Formula & Symmetry & System & measured & Method & Remark & Result \\
\hline
tetragonal Hf5MnRh4 & P4/mmm & - & - & r2SCAN & doubtful & density of states N(E) averaged over approximately E_F ± 0.2 eV 0.727 states/eV per atom \\
orthorhombic RhCu5Ir3 & Imm2 & - & - & r2SCAN & - & density of states N(E) averaged over approximately E_F ± 0.2 eV 1.027 states/eV per atom \\
tetragonal RaCr2Bi2 & I4/mmm & pressurized to 2 GPa & - & PBEsol & - & density of states N(E) averaged over approximately E_F ± 0.2 eV 0.600 states/eV per atom; maximum local spin moment 3.399 μ_B \\
cubic HfNbF6 & Fm-3m & - & - & LDA & doubtful: a missing or small moment may come from starting with too little spin, or none & density of states N(E) averaged over approximately E_F ± 0.2 eV 1.271 states/eV per atom \\
tetragonal TiPt2Al5 & I4/mmm & - & - & r2SCAN+SOC & - & density of states N(E) averaged over approximately E_F ± 0.2 eV 0.283 states/eV per atom \\
hexagonal Zr3Mo3Ge2Si & P-62m & - & - & r2SCAN+rVV10 & - & density of states N(E) averaged over approximately E_F ± 0.2 eV 1.019 states/eV per atom \\
In2GaP2As & Immm & at 15 GPa & - & HSE06 & - & density of states N(E) averaged over approximately E_F ± 0.2 eV 0.370 states/eV per atom \\
monoclinic Au8Al & C2/m & - & - & WC & doubtful & density of states N(E) averaged over approximately E_F ± 0.2 eV 0.333 states/eV per atom \\
cubic HfFe2 & Fd-3m & parallel spins & - & r2SCAN & - & density of states N(E) averaged over approximately E_F ± 0.2 eV 0.483 states/eV per atom; DOS spin polarization near E_F -2.21 %; maximum local spin moment 2.468 μ_B \\
trigonal Cd2ZnSb2 & P3m1 & same cell size and shape as Mg2ZnSb2 & - & LDA & - & density of states N(E) averaged over approximately E_F ± 0.2 eV 0.334 states/eV per atom \\
cubic Be4RuGe & F-43m & - & - & LDA & - & density of states N(E) averaged over approximately E_F ± 0.2 eV 0.148 states/eV per atom \\
rhombohedral W2Ru5 & R-3m & -1.2% isotropic strain within the (0001) plane & - & vdW-DF3-opt1 & - & density of states N(E) averaged over approximately E_F ± 0.2 eV 1.106 states/eV per atom \\
rhombohedral Ir3Zn4 & R-3m & - & - & PBEsol+SOC & - & density of states N(E) averaged over approximately E_F ± 0.2 eV 0.734 states/eV per atom \\
orthorhombic Cd7Cu & Fmmm & - & - & HSE12s & doubtful: it relaxed to a cell whose proportions differ from the given one's by over 8% & density of states N(E) averaged over approximately E_F ± 0.2 eV 0.305 states/eV per atom \\
trigonal Mg6Rh2Pt & P-3m1 & -2% isotropic strain within the (0001) plane & - & PBEsol & - & density of states N(E) averaged over approximately E_F ± 0.2 eV 0.287 states/eV per atom; E_strain 8.666 meV atom⁻¹; avg. in-plane stress (+ = tension) -4.367 GPa \\
cubic YB6 (yttrium hexaboride) & Pm-3m & +2% uniaxial strain parallel to [111] & - & AM05 & - & density of states N(E) averaged over approximately E_F ± 0.2 eV 0.121 states/eV per atom \\
L12 Fe3Ga & - & -1.5% uniaxial strain parallel to [111] & unstrained Fe3Ga (Fm-3m): ordered moment = 1.5 μB (for Fe, 298 K, site A) & PBEsol+SOC & - & density of states N(E) averaged over approximately E_F ± 0.2 eV 0.572 states/eV per atom; maximum local spin moment 2.290 μ_B; magnitude of the largest atomic orbital magnetic moment 0.059 μ_B \\
cubic CdO (cadmium(II) oxide) & Pm-3m & - & - & r2SCAN & - & density of states N(E) averaged over approximately E_F ± 0.2 eV 0.286 states/eV per atom; mean Fermi velocity ⟨v_F⟩ 1.462 10⁵ m/s \\
rhombohedral Li5Ge & R32 & - & - & PBEsol & - & density of states N(E) averaged over approximately E_F ± 0.2 eV 0.343 states/eV per atom \\
tetragonal Ti5Rh4Al & P4/mmm & same cell size and shape as Ti5Mo4Al & - & PBEsol & - & density of states N(E) averaged over approximately E_F ± 0.2 eV 1.356 states/eV per atom \\
cubic EuPt4Ag & F-43m & - & - & r2SCAN & not the ground state; doubtful & density of states N(E) averaged over approximately E_F ± 0.2 eV 1.586 states/eV per atom \\
rhombohedral ordered Ga0.6Al0.4P0.2Sb0.8 & R3m & uniaxially strained by -3.6% along [11-20], zero transverse strain & - & LDA & - & density of states N(E) averaged over approximately E_F ± 0.2 eV 0.024 states/eV per atom \\
tetragonal YHfPt2 & P4/mmm & - & - & PBEsol & doubtful & density of states N(E) averaged over approximately E_F ± 0.2 eV 0.773 states/eV per atom \\
Nb5Mn4Ru & P4/mmm & +2% biaxial strain in the (001) plane & - & PBEsol & doubtful: the average over energy may be far from the value at the Fermi level itself, and can even change the other way & density of states N(E) averaged over approximately E_F ± 0.2 eV 0.568 states/eV per atom \\
trigonal AlPbSb & P-3m1 & - & - & r2SCAN & - & density of states N(E) averaged over approximately E_F ± 0.2 eV 0.161 states/eV per atom \\
NbSi3C2Ge2 & P-4m2 & - & - & WC & doubtful & density of states N(E) averaged over approximately E_F ± 0.2 eV 0.327 states/eV per atom \\
orthorhombic MoN (molybdenum mononitride) & Pnma & -0.8% uniaxial strain parallel to [001] & - & AM05 & - & density of states N(E) averaged over approximately E_F ± 0.2 eV 0.398 states/eV per atom \\
tetragonal YTaPb & P4/nmm & - & - & AM05 & - & density of states N(E) averaged over approximately E_F ± 0.2 eV 0.920 states/eV per atom \\
trigonal Nb2MoS2Se4 & P3m1 & -1.2% uniaxial strain parallel to [11-20] & - & MS-PBEl & - & density of states N(E) averaged over approximately E_F ± 0.2 eV 0.563 states/eV per atom \\
monoclinic CoCu & C2 & - & - & WC & - & density of states N(E) averaged over approximately E_F ± 0.2 eV 0.879 states/eV per atom; DOS spin polarization near E_F -61.34 %; maximum local spin moment 1.659 μ_B \\
tetragonal FeRh2Al & P4/mmm & - & - & r2SCAN+rVV10 & - & density of states N(E) averaged over approximately E_F ± 0.2 eV 0.459 states/eV per atom; mean Fermi velocity ⟨v_F⟩ 3.746 10⁵ m/s; DOS spin polarization near E_F -53.63 %; maximum local spin moment 3.389 μ_B \\
tetragonal In3PAs2 & P4/mmm & - & - & r2SCAN & - & density of states N(E) averaged over approximately E_F ± 0.2 eV 0.406 states/eV per atom \\